{"formula": "Zr2V4Zn3N3", "sg": "C2/c, no. 15", "xc": "r2SCAN", "mean Bader charge (Zr) [e]": 1.56, "mean Bader charge (V) [e]": 1.10, "mean Bader charge (Zn) [e]": -0.73, "mean Bader charge (N) [e]": -1.78}